DFT results

rev-vdW-DF2 gives the reaction OH* → H* + O* on Ru(0001) precovered with 5.9 I per nm² (1.02 nm² cell) (remark: not checked against measurements) a surface reaction energy ΔE, each adsorbate in its own cell of -0.22 eV.
optB88-vdW//rev-vdW-DF2 gives CH4* → CH3* + H* on Mo(110) precovered with 7.1 × 10¹⁴ CH3 cm⁻² (1.12 nm² cell) (remark: not checked against measurements) a surface reaction energy ΔE, each adsorbate in its own cell of 0.12 eV.
RPBE//r²SCAN+rVV10 gives the etch step *CuBr + *Br → CuBr2(g) (the Cu is an adatom, and takes Br from the terrace) on (111) surface of copper carrying 4.6 Br per nm² on the terrace (0.88 nm² cell) (remark: not checked against measurements; the open-shell product is less sure) a ΔE_rxn (to separated products) of 1.08 eV, an energy of the desorbed gaseous product relative to its adsorbed state of 1.46 eV and an E_des (from the most stable adsorbed form found) of 1.66 eV.
RPBE//rev-vdW-DF2 predicts that loss of a C atom from CCN* to the Ir(211) surface, leaving CN* + C* (remark: not checked against measurements) has a surface reaction energy ΔE, each adsorbate in its own cell of -0.49 eV.